Calculated properties

[r2SCAN] 4H-silicon carbide, zinc dopant on a silicon site, 4H polytype, hexagonal (h) Si site, neutral, 2 unpaired electrons (remark: rough, as its electronic state depends on the k-points): Zn displacement from the ideal lattice site = 0.07 Å
[r2SCAN] diamond (carbon), zinc on a lattice site, charge +1, 3 unpaired electrons: Zn displacement from the ideal lattice site = 0.00 Å